Computed values

hybrid DFT (HSE06) predicts that W3Se10 (space group C2, no. 5) has a calculated direct band gap of 1.96 eV and a calculated energy gap including spin-orbit interaction of 1.55 eV. hybrid DFT (HSE06) gives Sr2Ca7(O2)(OH)16 (space group C2/m, no. 12) a calculated direct band gap of 4.90 eV and a calculated energy gap including spin-orbit interaction of 4.90 eV. hybrid DFT (HSE06) predicts that K2Zn2HfSeS4 (space group C2/c, no. 15) has a calculated direct band gap of 1.40 eV and a calculated energy gap including spin-orbit interaction of 1.37 eV. hybrid DFT (HSE06) predicts that Bi2TeS2 (space group P321) has a calculated direct band gap of 1.35 eV.